First-principles data

Q: What does r²SCAN give for Au8Cu4Ca in I4/mmm?
A: The avg. Bader charge (Ca) is 1.50 e, the avg. Bader charge (Cu) is 0.30 e and the avg. Bader charge (Au) is -0.34 e.

Task: estimate the r²SCAN result for FeHfAs in P4/nmm.
Answer: avg. Bader charge (Hf) 1.36 e, avg. Bader charge (Fe) 0.21 e and avg. Bader charge (As) -1.57 e

Q: What does r²SCAN give for Mg4Ni3In8 in P-4m2?
A: The avg. Bader charge (Mg) is 1.53 e, the avg. Bader charge (Ni) is -1.05 e and the avg. Bader charge (In) is -0.37 e.

Task: estimate the r2SCAN+U result for BaMo(BO3)2 in P-1.
Answer: avg. Bader charge (Ba) 1.69 e, avg. Bader charge (Mo) 2.47 e, avg. Bader charge (B) 2.41 e and avg. Bader charge (O) -1.50 e

Q: What does r2SCAN+U give for AgBiCuF6 in C2/c?
A: The avg. Bader charge (Ag) is 0.82 e, the avg. Bader charge (Bi) is 2.24 e, the avg. Bader charge (Cu) is 1.42 e and the avg. Bader charge (F) is -0.75 e.

Q: What does r²SCAN give for InMo4Ti5 in P4/mmm?
A: The avg. Bader charge (Ti) is 1.08 e, the avg. Bader charge (Mo) is -1.14 e and the avg. Bader charge (In) is -0.82 e.

Q: What does r2SCAN+rVV10 give for V5Te8 in P-3m1?
A: The avg. Bader charge (V) is 1.14 e and the avg. Bader charge (Te) is -0.71 e.

Task: estimate the r²SCAN result for Ir2RuY4 in R-3m.
Answer: avg. Bader charge (Y) 1.56 e, avg. Bader charge (Ru) -1.38 e and avg. Bader charge (Ir) -2.42 e

Task: estimate the r²SCAN result for RbK6NaO in P1.
Answer: avg. Bader charge (Rb) -0.25 e, avg. Bader charge (K) 0.54 e, avg. Bader charge (Na) -1.41 e and avg. Bader charge (O) -1.55 e

Q: What does r²SCAN give for PrPdPb in P-62m?
A: The avg. Bader charge (Pr) is 1.49 e, the avg. Bader charge (Pd) is -1.07 e and the avg. Bader charge (Pb) is -0.42 e.

Task: estimate the r2SCAN+U result for Mn4O7F in Pc.
Answer: avg. Bader charge (Mn) 2.01 e, avg. Bader charge (O) -1.04 e and avg. Bader charge (F) -0.73 e

Task: estimate the r2SCAN+rVV10 result for CaAs in P63/mmc.
Answer: avg. Bader charge (Ca) 1.41 e and avg. Bader charge (As) -1.41 e

Task: estimate the r²SCAN result for Ca2RhPd3Sb4 in P-4m2.
Answer: avg. Bader charge (Ca) 1.47 e, avg. Bader charge (Rh) -0.69 e, avg. Bader charge (Pd) -0.73 e and avg. Bader charge (Sb) -0.02 e

Q: What does r²SCAN give for Ru3Fe in Pmm2?
A: The avg. Bader charge (Fe) is 0.45 e and the avg. Bader charge (Ru) is -0.15 e.

Q: What does r²SCAN give for AlTi3N in C2/m?
A: The avg. Bader charge (Ti) is 1.01 e, the avg. Bader charge (Al) is -1.06 e and the avg. Bader charge (N) is -1.99 e.

Task: estimate the r2SCAN+rVV10 result for SbSF in Pnma.
Answer: avg. Bader charge (Sb) 1.61 e, avg. Bader charge (S) -0.83 e and avg. Bader charge (F) -0.79 e

Q: What does r2SCAN+rVV10 give for Sr2SbAs2 in P4/mbm?
A: The avg. Bader charge (Sr) is 1.39 e, the avg. Bader charge (Sb) is -0.19 e and the avg. Bader charge (As) is -1.30 e.

Task: estimate the r2SCAN+U result for copper difluoride in Pbca.
Answer: avg. Bader charge (Cu) 1.45 e and avg. Bader charge (F) -0.72 e

Q: What does r2SCAN+U give for MnNiNa2O4 in P2/m?
A: The avg. Bader charge (Na) is 0.86 e, the avg. Bader charge (Ni) is 1.28 e, the avg. Bader charge (Mn) is 1.97 e and the avg. Bader charge (O) is -1.24 e.

Q: What does r²SCAN give for Au2PdRhBa8 in P2/m?
A: The avg. Bader charge (Ba) is 0.90 e, the avg. Bader charge (Rh) is -2.01 e, the avg. Bader charge (Pd) is -1.77 e and the avg. Bader charge (Au) is -1.70 e.

Q: What does r2SCAN+U+rVV10 give for CrTl4Br6 in P4/mnc?
A: The avg. Bader charge (Tl) is 0.67 e, the avg. Bader charge (Cr) is 1.28 e and the avg. Bader charge (Br) is -0.66 e.

Q: What does r2SCAN+rVV10 give for HoRbTe2 in R-3m?
A: The avg. Bader charge (Rb) is 0.77 e, the avg. Bader charge (Ho) is 1.81 e and the avg. Bader charge (Te) is -1.29 e.

Task: estimate the r2SCAN+rVV10 result for PtFr2S2 in Immm.
Answer: avg. Bader charge (Fr) 0.78 e, avg. Bader charge (Pt) 0.07 e and avg. Bader charge (S) -0.81 e

Q: What does r²SCAN give for In5Sc4Ca in P4/mmm?
A: The avg. Bader charge (Ca) is 1.28 e, the avg. Bader charge (Sc) is 1.33 e and the avg. Bader charge (In) is -1.32 e.

Task: estimate the r²SCAN result for La5Si2 in C2/c.
Answer: avg. Bader charge (La) 0.80 e and avg. Bader charge (Si) -2.01 e

Task: estimate the r²SCAN result for Hf5MgN6 in C2/m.
Answer: avg. Bader charge (Mg) 1.73 e, avg. Bader charge (Hf) 2.09 e and avg. Bader charge (N) -2.03 e

Task: estimate the r²SCAN result for SrAgInSn2 in I-4m2.
Answer: avg. Bader charge (Sr) 1.44 e, avg. Bader charge (Ag) -0.37 e, avg. Bader charge (In) 0.03 e and avg. Bader charge (Sn) -0.55 e

Q: What does r²SCAN give for Y6C3Cl5 in C2/m?
A: The avg. Bader charge (Y) is 1.84 e, the avg. Bader charge (C) is -2.34 e and the avg. Bader charge (Cl) is -0.81 e.

Task: estimate the r²SCAN result for IrRbO4 in C2/c.
Answer: avg. Bader charge (Rb) 0.91 e, avg. Bader charge (Ir) 2.37 e and avg. Bader charge (O) -0.82 e

Task: estimate the r2SCAN+rVV10 result for PbGe2Cl6 in C2/c.
Answer: avg. Bader charge (Pb) 1.32 e, avg. Bader charge (Ge) 1.16 e and avg. Bader charge (Cl) -0.61 e

Task: estimate the r2SCAN+U result for CsMnGaF6 in Imma.
Answer: avg. Bader charge (Cs) 0.95 e, avg. Bader charge (Mn) 1.66 e, avg. Bader charge (Ga) 2.21 e and avg. Bader charge (F) -0.80 e

Q: What does r²SCAN give for Pb6O10B3F in Pbcm?
A: The avg. Bader charge (Pb) is 1.38 e, the avg. Bader charge (B) is 2.40 e, the avg. Bader charge (O) is -1.47 e and the avg. Bader charge (F) is -0.81 e.